Calculated properties

Compound, System, Method, Remark, Force on H2O at 143.8 fs (positive back toward the surface) [eV/Å]
"rearranged amorphous SiO2 with OH, then modified by adding 4.1 HF per nm²", "recoil ejection of H2O from the surface, single trajectory, 1.048 eV kick to the whole H2O along the outward normal, not covalently bound, H topmost, 1.45 nm² surface cell at 0 K", r2SCAN molecular dynamics, "may be off, as the trajectory didn't conserve energy well; a learned potential made the glass", 0.10